| Formula | System | Functional | Remark | ΔE_rxn per atom removed (overall reaction) [eV] |
|---|---|---|---|---|
| pristine α-Al2O3(0001) | reaction Al* + 3 Hacnac(g) → Al vacancy holding 3 H + Al(acnac)3(g) (acnac = 4-iminopent-2-en-2-olate) at a top Al atom (originally bonded to 3 O), 1.37 nm² surface cell | ωB97M-V//r2SCAN+rVV10 | r2SCAN+rVV10 missed its lab check on which materials etch | -2.36 |
| (11-20)-oriented α-AlF3 | reaction Al* + 3 F* + 3 Hhfac(g) → Al vacancy + Al(hfac)3(g) + 3 HF(g) at a top Al atom (originally bonded to 5 F), 1.39 nm² surface cell | rev-vdW-DF2//r2SCAN+rVV10 | r2SCAN+rVV10 missed its lab check on which materials etch | 2.30 |